Task: estimate the r²SCAN+rVV10 result for atomic H adsorbed on bare zinc-blende ZnS(110) (coverage 0.82 per nm²) (remark: a bond of the surface opens).
Answer: shortest bond from adsorbate H to surface S 1.34 Å